Calculated properties

compound, space group, case, method, mean transverse strain [%]
Sn2Ge2SSe3, R3m, uniaxially strained by -0.75% along [11-20], r2SCAN meta-GGA, 0.395